Calculated properties

With r2SCAN+rVV10, we obtain for the band of the umbrella of CH3 bonded to N (6 modes per cell) at the reacting site after the step O-H* + Hf(NMe2)4 → O-Hf(NMe2)3* + HNMe2 on AlN(10-10), with one OH on each top Al and one H on each top N (0.9 nm² cell) (remark: not checked against measurements; noisy force constants; the product may have lower forms) a surface-normal component of the infrared intensity per cell of 1.0 km/mol.
With rev-vdW-DF2, we obtain for the band of the O-H stretch of hydrogen-bonded OH bonded to Ga and In (the lower in wavenumber of 2 such; one mode per cell) at the reacting site after the step O-H* + MoO2Cl2 → O-MoO2Cl* + HCl on amorphous InGaZnO4 with 6.9 OH per nm² (1.2 nm² cell) (remark: not checked against measurements; one small patch, and a learned potential made the glass; the product may have lower forms) a surface-normal component of the infrared intensity per cell of 13 km/mol.
Calculations on the band of the bend of OH bonded to two Al (mixed with the bend of OH bonded to two Al and Hf; the highest in wavenumber of 3 such; one mode per cell) at the reacting site before the step O-H* + (O)2HfCl2* → (O)3HfCl* + HCl (earlier: HfCl4 binds at O-H and loses Cl as HCl, then the grafted group loses Cl as HCl to another O-H) on hydroxylated α-Al2O3(0001) (15.3 bridging OH/nm²) (cell area 1.4 nm²) with r2SCAN+rVV10 (remark: not checked against measurements) yield a surface-normal component of the infrared intensity per cell of 0.0 km/mol.
Calculations on the band of the bend of SH bonded to Si and Zn (mixed with the rock of CH3 bonded to Si; the higher in wavenumber of 2 such; one mode per cell) at the reacting site after the step S-H* + SiMe3(NMe2) → S-SiMe3* + HNMe2 on zinc-blende ZnS(110) slab bearing two intact H2S, one SH and one H for every three surface Zn atoms (cell area 1.2 nm²) with rev-vdW-DF2 (remark: not checked against measurements; the product may have lower forms) yield a surface-normal component of the infrared intensity per cell of 1.0 km/mol.